{"compound": "amorphous indium gallium zinc oxide with an atomic ratio of In:Ga:Zn = 2:1:1", "system": "O atom (bonded to 1 In, 1 Ga and 2 Zn; 3.74 Å from the defect) at interstitial H (charge +1; as a hydroxyl; nearest metals Ga at 2.5 Å, In at 2.7 Å, In at 3.0 Å, In at 3.3 Å and Zn at 3.5 Å)", "method": "HSE06 on r2SCAN geometries", "remark": "such values missed their lab check; a learned potential made the glass", "quadrupole coupling C_Q of ¹⁷O [MHz]": -2.35}
{"compound": "amorphous In-Ga oxide (In:Ga = 3:1)", "system": "O atom (bonded to 4 In; 3.56 Å from the defect) at an O vacancy (charge +2; the missing O was bonded to 3 In; nearest metals In at 2.3 Å, In at 2.4 Å, In at 2.5 Å, In at 2.8 Å and Ga at 3.7 Å)", "method": "r²SCAN", "remark": "such values missed their lab check; a learned potential made the glass", "quadrupole coupling C_Q of ¹⁷O [MHz]": 2.68, "field-gradient asymmetry η": 0.88}